compound; symmetry; case; theory; result
RuSi; Pm-3m; free-standing 0.76 nm thick (111) film, 9 atomic layers, both faces Si-terminated; DFT-r2SCAN; "relaxed interlayer distance between layers 1 and 2 from the top 0.829 Å; relaxed interlayer distance between layers 2 and 3 from the top 0.593 Å; relaxed interlayer distance between layers 3 and 4 from the top 1.031 Å"
cubic Au; Fm-3m; freestanding 0.48-nm-thick (111)-oriented thin film, 2 ML thick; DFT-r2SCAN; relaxed interlayer distance between layers 1 and 2 from the top 2.451 Å